Simulation summary

Q: What does r2SCAN give for a neutral Si vacancy (site 5 of 7) in GeSi13 in C2, no. 5 (56-atom cell, Ge-rich) (remark: doubtful: it includes the strain energy of another functional's geometry)?
A: The ΔEf is 4.07 eV.

Task: estimate the MACE-MPA-0 (machine-learned potential) result for neutral antisite Ti on the Co sublattice in Ti5Co3 in P63/mcm, no. 193 (32-atom cell, Co-rich).
Answer: ΔEf 2.11 eV

Q: What does HSE06 give for a neutral O vacancy (site 1 of 4) in Mn3TeO8 in P2, no. 3 (24-atom cell, from the pure elements) (remark: doubtful: it includes the strain energy of another functional's geometry)?
A: The ΔEf is 1.38 eV.

Task: estimate the r2SCAN result for a neutral Zr vacancy (14-fold site) in Zr4PtCu in P4/mmm (24-atom cell, from the pure elements).
Answer: ΔEf 3.17 eV

Task: estimate the PBEsol result for a neutral As-on-Zr antisite in HfZrTi2As2 in I4mm (30-atom cell, from the pure elements).
Answer: ΔEf 3.54 eV

Q: What does PET-OMat-S (machine-learned potential) give for a neutral interstitial Kr atom in La3Se2S in P-3m1, no. 164 (24-atom cell, from the pure elements)?
A: The ΔEf is 3.97 eV.

Task: estimate the PBEsol result for a neutral Fr vacancy in Fr2AgInCl6 in Fm-3m, no. 225 (40-atom cell, from the pure elements).
Answer: ΔEf 4.64 eV

Task: estimate the PBEsol result for neutral interstitial F in RbLiHgF6 in P312, no. 149 (27-atom cell, from the pure elements).
Answer: ΔEf -0.17 eV

Q: What does HSE06 give for a neutral Sc vacancy (3-fold site) in Sc3C in R-3m (36-atom cell, Sc-rich) (remark: doubtful: it includes the strain energy of another functional's geometry)?
A: The ΔEf is 3.89 eV.

Task: estimate the HSE06 result for neutral interstitial Sc in ScHf2Ga9 in P4/mmm, no. 123 (48-atom cell, from the pure elements) (remark: doubtful: it includes the strain energy of another functional's geometry).
Answer: ΔEf 1.47 eV

Q: What does PBEsol give for neutral antisite Ta on the Mo sublattice (next to 4 Mo and 4 Ta) in Ta2Mo3 in R-3m, no. 166 (35-atom cell, Ta-rich)?
A: The ΔEf is -0.27 eV.

Q: What does PET-OMat-S (machine-learned potential) give for neutral antisite Ga on the P sublattice in ordered GaP0.2Sb0.8 in I-4, no. 82 (40-atom cell, from the pure elements)?
A: The ΔEf is 1.41 eV.

Q: What does r2SCAN give for a neutral Cd vacancy (site 4 of 4) in Cd4HgZn3Se8 in Cm (32-atom cell, from the pure elements)?
A: The ΔEf is 3.42 eV.

Task: estimate the HSE06 result for neutral interstitial Si in SnSi5Ge6 in P2, no. 3 (24-atom cell, from the pure elements) (remark: doubtful: it includes the strain energy of another functional's geometry).
Answer: ΔEf 4.40 eV

Task: estimate the HSE06 result for neutral interstitial Ti in MgHfTi2O7 in C2, no. 5 (33-atom cell, from the pure elements).
Answer: ΔEf 0.77 eV

Task: estimate the PBEsol result for neutral interstitial Se in Zn6SSe2Te3 in Pm, no. 6 (24-atom cell, from the pure elements).
Answer: ΔEf 1.63 eV

Q: What does HSE06 give for neutral antisite Cu on the Pt sublattice (site 1 of 4) in Y3Pt8Cu in Cm, no. 8 (36-atom cell, from the pure elements) (remark: doubtful: it includes the strain energy of another functional's geometry)?
A: The ΔEf is 0.63 eV.

Task: estimate the PET-MAD-S 1.6 (machine-learned potential) result for a neutral Si vacancy (site 5 of 6) in Si11C in P-4m2 (48-atom cell, Si-rich).
Answer: ΔEf 3.50 eV

Task: estimate the MACE-MPA-0 (machine-learned potential) result for a neutral Mg vacancy in MgInBr3 in Pnma (40-atom cell, from the pure elements).
Answer: ΔEf 3.42 eV

Task: estimate the r2SCAN+D3(BJ)-ATM result for neutral interstitial Zn in Zr4ZnO2 in P21/m, no. 11 (28-atom cell, from the pure elements).
Answer: ΔEf 3.87 eV

Q: What does r2SCAN give for neutral antisite La on the Ca sublattice (site 1 of 2) in Ca3LaSn12 in P4/mmm, no. 123 (32-atom cell, from the pure elements)?
A: The ΔEf is -0.79 eV.

Q: What does optB86b-vdW give for a neutral Sn vacancy in SnGeTe3 in P-31m, no. 162 (30-atom cell, from the pure elements) (remark: doubtful: it includes the strain energy of another functional's geometry)?
A: The ΔEf is 1.85 eV.

Q: What does HSE06 give for a neutral Cs interstitial in Cs2SnCl6 in P-3m1 (27-atom cell, from the pure elements)?
A: The ΔEf is -0.81 eV.

Task: estimate the r2SCAN result for a neutral Sb vacancy (next to 4 Ga) in InGa5As3Sb3 in Pm, no. 6 (24-atom cell, from the pure elements) (remark: doubtful).
Answer: ΔEf 2.85 eV